DFT results

formula; space group; system; functional; remark; result
4H-SiC; P63mc; Sc on Si's site next to a vacancy of C, 4H polytype, charge 0, spin 1/2, on the hexagonal site of C and the quasi-cubic site of Si, about Cs symmetry, nucleus: Si with 4 C at 1.88 to 1.91 Å, 3.0 Å from the atom with the most spin; PBEsol on HSE06 geometries; the isotropic part lacks core polarization; "isotropic ²⁹Si hyperfine coupling a -27.7 MHz; axial ²⁹Si hyperfine coupling b (A∥ = a + 2b) -3.01 MHz"
heavily Bi-doped In2O3 (Ia-3) with 3.12% substitution on the In sublattice (9.5×10²⁰ cm⁻³); -; neutral dopant in a periodic supercell, site coordinated by 6 O, undoped r2SCAN lattice parameters, site symmetry -3, without SOC; HSE06 on r2SCAN geometries; "not checked against measurements; another form is close in energy, and other methods may prefer it"; "shift of the valence band edge on doping (aligned at the host's cores) -0.028 eV; spectral weight kept by the valence band edge 98 %; share of the valence band edge on Bi 0.2 %"
pristine Al(111) after an uptake of 7.3 O atoms nm⁻²; -; recoil ejection of AlO from the surface, recoil of 11.66 eV along the outward normal given to the entire AlO group with the ligands it shares with neighbours, 8 Al–Al, 1 Al–O and 2 O–Al surface bonds, Al 0.70 Å beneath the top atom, cell area 0.83 nm², 0 K, one trajectory; r2SCAN molecular dynamics; -; "gain in potential energy (at 7.49 fs) 0.92 eV; gain in potential energy (at 15.02 fs) 2.09 eV; gain in potential energy (at 22.64 fs) 3.33 eV; gain in potential energy (at 32.08 fs) 4.73 eV; gain in potential energy (at 43.81 fs) 5.70 eV; gain in potential energy (at 56.53 fs) 6.27 eV"
TaN (tantalum nitride); P-62m, No. 189; Bi replacing N (Bi_N), element-rich limits at μ_i = μ_i(pure element) or where a vacancy formation energy reaches zero, other compounds neglected; RPBE on r2SCAN geometries; "not checked against measurements; may not be converged with the cell's size"; "solution energy (Ta-rich, Bi from bulk Bi) 10.12 eV; solution energy (N-rich, Bi from bulk Bi) 12.09 eV"
SiH2Cl on Si-terminated MnP-type RhSi(011) (cell axes b < a < c) pre-covered with 8.8 Cl/nm²; -; periodic surface cell of 1.58 square nanometres; r2SCAN+rVV10//rev-vdW-DF2; "the same calculation in rev-vdW-DF2 missed its lab check on clean surfaces; the layer rearranges into a higher form than its reference, and a lower one may exist; an adsorbed state may be short-lived"; "formation energy (against SiH4(g), HCl(g) and H2(g)) -1.59 eV; change in adsorption energy from the clean surface (positive if weaker) 0.72 eV"
Ti; P6_3/mmc, No. 194; Cr hopping between interstitial positions; r2SCAN; "not checked against measurements; a lower path may be missing"; solution energy at the highest saddle (against bulk Cr) 2.41 eV
non-crystalline In–Ga–Zn oxide with [In]:[Ga]:[Zn] = 1:4:1; -; "O atom (bonded to 1 In, 2 Ga and 1 Zn; 3.28 Å from the defect) at interstitial H (charge +1; as a hydroxyl; nearest metals Ga at 2.4 Å, Zn at 2.5 Å, Ga at 3.1 Å, Ga at 3.2 Å and Ga at 3.3 Å)"; HSE06 on r2SCAN geometries; "such values missed their lab check; a learned potential made the glass; includes a lasting rearrangement of the glass; the sign means little, as η is near 1"; quadrupole coupling C_Q of ¹⁷O 1.72 MHz
polar o-ZrO2 co-doped on the cation sublattice with Sc (12.5%) and Mo (6.25%); -; zero external stress, one Zr26Sc4Mo2O64 SQS supercell, one domain, index 1 for the long axis and 3 for the polar axis, pointing along P relative to fluorite; r2SCAN; not checked against measurements; "elastic constant C44 77 GPa; elastic constant C55 61 GPa; elastic constant C66 101 GPa"